{"formula": "HfCuSi", "sg": "Pnma", "case": "(210) surface, slab: large", "xc": "r2SCAN", "Ead of H using r²SCAN [eV]": -0.57}
{"formula": "Ce12CsO24", "sg": "No. 164", "xc": "r2SCAN", "remark": "the magnetic order is undecided", "magnetic moment per atom [μ_B/atom]": 0.03}
{"formula": "Rb4Nb19O49", "sg": "Immm", "xc": "r2SCAN", "density ρ [g/cm3]": 4.36, "atomization energy per atom [eV per atom]": 6.53, "N(EF) [per eV per atom]": 0.077}
{"formula": "B4Hf3Sn2", "sg": "No. 187", "xc": "PBEsol", "magnetic moment per atom [μ_B/atom]": 0.00}
{"formula": "Ca2NiSi2", "sg": "C2/m", "xc": "r2SCAN", "calculated Eg [eV]": 0.00}
{"formula": "WRh", "sg": "Pnma", "xc": "r2SCAN", "volume [Å³ per atom]": 14.7}
{"formula": "FeIrSn", "sg": "No. 216", "xc": "r2SCAN", "magnetic moment per atom [μ_B/atom]": 1.00}
{"formula": "Al5Lu5MgO18Si", "sg": "No. 4", "xc": "r2SCAN", "formation energy [eV per atom]": -3.48}
{"formula": "BaSe4Ta2", "sg": "No. 57", "xc": "r2SCAN+rVV10", "magnetic moment per atom [μ_B/atom]": 0.00}
{"formula": "KNaLa2V2O8", "sg": "P21/m", "case": "(110) surface", "xc": "r2SCAN", "remark": "perhaps lowered by a distortion", "surface energy [J m-2]": 0.76}
{"formula": "IrSn3Y5", "sg": "No. 62", "case": "element: Ir", "xc": "r2SCAN", "surface energy γ of the lowest-energy face in its most stable termination [J m-2]": 1.04, "work function of the most stable termination of the lowest-energy surface [eV]": 4.71, "top-view Ir coverage of the most stable facet [%]": 13}
{"formula": "BH3NO4P", "sg": "No. 143", "xc": "r2SCAN+D4", "magnetic moment per atom [μ_B/atom]": 0.00}